DFT results

Cd2SeTe in R3m; PET-MAD-S 1.6+D3(BJ) (machine-learned potential); Hill-averaged shear modulus G_H 13.96 GPa; isotropic Young's modulus in the Voigt–Reuss–Hill (VRH) scheme 37.84 GPa; elastic tensor component C11 65.75 GPa; elastic tensor component C12 33.25 GPa; elastic tensor component C13 31.30 GPa; elastic tensor component C33 70.85 GPa
wurtzite AlAs in P63mc; SevenNet-l3i5+D3(BJ) (machine-learned potential); Hill-averaged shear modulus G_H 29.71 GPa; isotropic Young's modulus in the Voigt–Reuss–Hill (VRH) scheme 78.52 GPa; elastic tensor component C11 115.5 GPa; elastic tensor component C12 57.53 GPa; elastic tensor component C13 44.30 GPa; elastic tensor component C33 136.3 GPa; vs observed: AlAs (F-43m): shear modulus = 42.4 GPa, Young's modulus = 116 GPa